Computed values

We ran transition-state theory on r²SCAN+rVV10 on the reaction O-H* + Hf(NEtMe)4 → O-Hf(NEtMe)3* + HNEtMe (Hf(NEtMe)4 = tetrakis(ethylmethylamido)hafnium) on methylated amorphous SiO₂ as a model for SiOCH, with 2.8 Si–CH₃ nm⁻² and 1.4 OH nm⁻² (1.45 nm² slab cell, gas phase at 10 Pa) (remark: this method missed its lab check on sticking probabilities; an upper limit; no saddle was found; one patch of a glass that a learned potential made; the slab may have a lower form) and found that its log10 of the reactive sticking coefficient at 250 °C is 0.0.
When the oxidative addition reaction Pt(CH₂CHCH₂)₂ + NH₃ → PtH(CH₂CHCH₂)₂(NH₂) in the gas phase is calculated with transition-state theory with Eckart tunneling on ωB97M-V//ωB97X-D3(BJ) (remark: this method missed its lab check on rates; may be far slower at low pressure), the high-pressure-limit log₁₀(reaction efficiency per collision) at 100 °C is -29.0, the high-pressure-limit log₁₀(reaction efficiency per collision) at 200 °C is -23.6, the high-pressure-limit log₁₀(reaction efficiency per collision) at 300 °C is -20.1 and the high-pressure-limit log₁₀(reaction efficiency per collision) at 400 °C is -17.6.
We ran transition-state theory with Eckart tunneling on ωB97M-V//ωB97X-D3(BJ) on the oxidative addition reaction PtCl₂(CO) + H₂ → PtH₂Cl₂(CO) in the gas phase (remark: this method missed its lab check on rates; overstated, as the saddle lies below the reactants; may be far slower at low pressure) and found that its high-pressure-limit log₁₀(reaction efficiency per collision) at 100 °C is -1.4, its high-pressure-limit log₁₀(reaction efficiency per collision) at 200 °C is -1.7, its high-pressure-limit log₁₀(reaction efficiency per collision) at 300 °C is -1.8 and its high-pressure-limit log₁₀(reaction efficiency per collision) at 400 °C is -2.0.
When the reaction Mo(C6H6)2 → C12H11Mo* + H* (by C-H scission) at a full inhibitor layer of (dimethylamino)trimethylsilane (bound by SiMe3(NMe2) → SiC5H14N* + ½ H2; 2.0 per nm²) on Mo (110), bare (1.54 nm² slab cell, gas phase at 10 Pa) is calculated with transition-state theory on rev-vdW-DF2//r²SCAN+rVV10 (remark: not checked against measurements; a structure isn't fully relaxed; an unconfirmed saddle; the inhibitors move aside, over an unknown barrier; with estimated vibrations), the log10 of the reactive sticking coefficient at 250 °C is -8.4.
We ran transition-state theory with Eckart tunneling on ωB97M-V//ωB97X-D3(BJ) on the metathesis reaction Si(CH₃)₄ + Zn(C₂H₅)₂ → Si(CH₂CH₃)(CH₃)₃ + Zn(C₂H₅)(CH₃) in the gas phase (remark: not checked against measurements) and found that its high-pressure-limit log₁₀(reaction efficiency per collision) at 100 °C is -35.5, its high-pressure-limit log₁₀(reaction efficiency per collision) at 200 °C is -29.3, its high-pressure-limit log₁₀(reaction efficiency per collision) at 300 °C is -25.3 and its high-pressure-limit log₁₀(reaction efficiency per collision) at 400 °C is -22.4.
When the gas-phase abstraction Pt(CH3)2(cod) + H → Pt(cyclo[CH2CH2CHCHCH2CHCHCH])(CH3)2 + H2 (cod: 1,5-cyclooctadiene) is calculated with transition-state theory with Eckart tunneling on ωB97M-V//ωB97X-D3(BJ) (remark: not checked against measurements), the high-pressure-limit log₁₀(reaction efficiency per collision) at 100 °C is -4.5, the high-pressure-limit log₁₀(reaction efficiency per collision) at 200 °C is -4.0, the high-pressure-limit log₁₀(reaction efficiency per collision) at 300 °C is -3.7 and the high-pressure-limit log₁₀(reaction efficiency per collision) at 400 °C is -3.4.
When the gas-phase silylation reaction SiCl(CH₃)₃ + SiH₄ → CH₃SiCl(CH₃)SiH₃ + CH₄ is calculated with transition-state theory with Eckart tunneling on ωB97M-V//ωB97X-D3(BJ) (remark: not checked against measurements), the high-pressure-limit log₁₀(reaction efficiency per collision) at 100 °C is -47.8, the high-pressure-limit log₁₀(reaction efficiency per collision) at 200 °C is -38.7, the high-pressure-limit log₁₀(reaction efficiency per collision) at 300 °C is -32.7 and the high-pressure-limit log₁₀(reaction efficiency per collision) at 400 °C is -28.4.
We ran transition-state theory with Eckart tunneling on ωB97M-V//ωB97X-D3(BJ) on the gas-phase oxidative addition RhCp(CO) + CH3OH → RhH(CH3O)Cp(CO) (remark: this method missed its lab check on rates; may be far slower at low pressure) and found that its high-pressure-limit log₁₀(reaction efficiency per collision) at 100 °C is -7.5, its high-pressure-limit log₁₀(reaction efficiency per collision) at 200 °C is -7.1, its high-pressure-limit log₁₀(reaction efficiency per collision) at 300 °C is -6.9 and its high-pressure-limit log₁₀(reaction efficiency per collision) at 400 °C is -6.7.